compound, symmetry, theory, result
monoclinic Ba12Pt5Ag, C2/m, r²SCAN+rVV10, mean Bader charge (Ba) 0.85 e; mean Bader charge (Pt) -1.77 e; mean Bader charge (Ag) -1.36 e
rhombohedral ZrH2Se, R3m, HSE06, theoretical least direct gap 1.10 eV; theoretical band gap with spin-orbit coupling 0.87 eV
Hf2PdPt5, Pbam, r²SCAN, permittivity at 633 nm (ε1) 25; permittivity at 633 nm (ε2) 40
orthorhombic Rb2PtBrCl3, Amm2, r²SCAN+rVV10, bulk over shear modulus 1.69; longitudinal sound speed 2.58 km/s; transverse sound speed 1.48 km/s; mean sound speed 1.65 km/s; Debye temperature 154 K; minimum lattice thermal conductivity 0.30 W/(m K)
orthorhombic Mg3Ir4Ga4, Immm, r²SCAN, resistivity times mean free path along worst axis 21.4 ×10⁻¹⁶ Ω m²
triclinic C9H13EuN4O9, P-1, r²SCAN+rVV10, bulk modulus 33 GPa
C15H17BrO3S, P-1, r²SCAN+rVV10, field gradient Vzz (S) -2.75 ×10²¹ V/m²; field gradient's asymmetry (S) 0.50; quadrupole coupling size (S) 4.62 MHz; highest NQR line (S) 2.40 MHz; field gradient Vzz (Br) 73.4 ×10²¹ V/m²; field gradient's asymmetry (Br) 0.06
orthorhombic AgNi2CoF8, Cmmm, r²SCAN+U, elastic constant (C11) 205 GPa; elastic constant (C12) 29.1 GPa; elastic constant (C13) 73.8 GPa; elastic constant (C22) 214 GPa; elastic constant (C23) 104 GPa; elastic constant (C33) 184 GPa